Crystal & Symmetry & Functional & Cell volume per atom [Å³ per atom] \\
\hline
tetragonal Pt4Ni & I4/m & SevenNet-l3i5 (machine-learned potential) & 14.8 \\
tetragonal VCu3 & I4/mmm & r²SCAN & 11.9 \\
hexagonal Nb2CuAl3 & P63/mmc & PET-OMat-S (machine-learned potential) & 15.3 \\
rhombohedral V4Mo & R-3m & r²SCAN+SOC & 13.7 \\
tetragonal NpRh2Ge2 & I4/mmm & PBEsol & 17.1 \\
monoclinic InAlS2 & C2 & PBEsol & 25.5 \\
MgS2 & Pa-3 & SevenNet-0 (machine-learned potential) & 19.7 \\
IrNi5 & Amm2 & r²SCAN & 11.4 \\